First-principles data

diffusion of the Ir self-interstitial along the Σ3 (112)[1-10] symmetric tilt grain boundary in CsCl-type IrAl; r2SCAN (remark: not checked against measurements); segregation energy of the defect from the IrAl lattice interior (negative = trapped at the boundary) -2.47 eV
diffusion of the interstitial H along the coincidence interface of IrAl(110) with Ta-terminated WC-type TaN(0001), 9:16 surface unit cells, twist angle 5.9°, in-plane strain in TaN of -0.4% and -4.2%; RPBE (remark: the same calculation in r2SCAN missed its lab check; an idealized interface); segregation energy of the defect from the IrAl lattice interior (negative = trapped at the boundary) -1.42 eV